Task: estimate the PET-OMat-S (machine-learned potential) result for ZrMoN2 in No. 164.
Answer: lowest ω_opt(Γ) (< 0 if imaginary) 144.9 1/cm

Task: estimate the PBE+D3(BJ) result for HfSSe in P-3m1 (remark: doubtful: differences from other cells or methods may come from unequal k-meshes, smearings or other settings).
Answer: B_0 37 GPa